Calculated properties

Compound & Space group & Method & VRH shear modulus G [GPa] & VRH Young's modulus [GPa] & Maximum zone-centre vibrational frequency of the computational cell [cm-1] & Hill-averaged Poisson ratio & Longitudinal wave velocity of the polycrystalline aggregate [km s⁻¹] & Polycrystalline shear wave velocity [km s⁻¹] \\
\hline
Li2ClF & P4/mmm & GGA-PBEsol & 29.76 & 73.14 & 508.6 & 0.229 & 6.146 & 3.643 \\